Computed values

triclinic Al5AsGaSb5 [P1, No. 1] by PET-OMAD-S+D3(BJ) (machine-learned potential) (remark: without LO-TO splitting) -> top optical phonon 346 cm⁻¹
tetragonal Al2La4O [I4/mmm, No. 139] by MACE-MPA-0 (machine-learned potential) -> volume 28.1 Å³ per atom
rhombohedral Pd2S3 [R-3m, No. 166] by r²SCAN+rVV10 -> volume 16.4 Å³ per atom
trigonal Mo2Se8Sn [P-3m1, No. 164] by OFR2 -> density of states within about 0.4 eV of the Fermi level 0.553 states/eV per atom
tetragonal Ag6Si [P4/mmm, No. 123] by HSE (remark: without LO-TO splitting) -> top optical phonon 267 cm⁻¹
YSb2O4Cl [P4/mmm] by r²SCAN -> energy of formation -2.26 eV per atom
Pb2SeTe, atomically thin sheet by sX-LDA -> calculated band gap 1.17 eV
orthorhombic CMo2, (100) plane strained biaxially by +1% by r²SCAN -> longest distance from C to its first shell of neighbours 2.139 Å, strain normal to the (100) plane -0.921 %
orthorhombic Cu3Hf2Pt3 [Pmmm, No. 47] by r²SCAN -> density 15.44 g/cm³, mean distance to the nearest neighbour 2.749 Å, lattice constant a 3.967 Å, lattice constant b 4.018 Å, lattice constant c 7.644 Å, mean distance from the Cu site to its 12 nearest neighbours 2.781 Å
trigonal Ag2CsSe2Tl [P-3m1, No. 164] by TPSSh -> volume 29.2 Å³ per atom
Rh5Au [P4/mmm] by PET-OMat-S (machine-learned potential) -> energy of formation 0.06 eV per atom
Ba3SrFe2Se9 [P3m1] by WC (remark: not the ground state) -> density of states within about 0.4 eV of the Fermi level 0.675 states/eV per atom, largest spin moment on one atom 2.926 μB
trigonal CGe10Sn5 [P3m1, No. 156] by MACE-MPA-0 (machine-learned potential) -> elastic constant C44 18.10 GPa, Poisson's ratio (Hill average) 0.337, Vickers hardness (empirical estimate) 3.159 GPa, longitudinal speed of sound in a polycrystal 3.970 km/s, transverse speed of sound in a polycrystal 1.969 km/s, elastic Debye temperature 223.2 K
cubic CoMoTi2 [Fm-3m, No. 225] by GGA-PBEsol -> volume 13.8 Å³ per atom
Bi3Se4 [R-3m] by HSE06+D3(BJ) -> calculated band gap 0.00 eV
tetragonal CaNiO2 [P4/mmm, No. 123], at 8 gigapascals by r²SCAN -> change in volume -5.441 %